Computed values

GGA-PBE run on NiAgIn3 intermetallic (P3m1), (11-20) slab, t_film = 9.3 Å finished: mean distance to the nearest neighbour = 2.702 Å, distance between the film's outermost nuclei = 7.779 Å, shortest distance between two atoms = 2.588 Å